Task: estimate the PBEsol ΔSCF on r2SCAN geometries result for a Ta atom (bonded to 5 N at 2.08 to 2.75 Å and 1 Cl at 2.48 Å; bonded to the added Cl; in the electrode's outer plane) at Cl on O's site (2.2 Å into the monoclinic HfO2(001) from the electrode's outer plane) in a stack of monoclinic HfO₂(001) slab confined between the (001) faces of two TaN electrodes (remark: atoms' shifts narrowly missed their lab check; one small model of the interface; the stack has a lower, rebuilt form).
Answer: core-level Ta 4f binding-energy shift (relative to the same atom without the defect) -0.12 eV, initial-state part of the Ta 4f shift (relative to the same atom without the defect) -0.12 eV and final-state (screening) part of the Ta 4f shift (relative to the same atom without the defect) 0.00 eV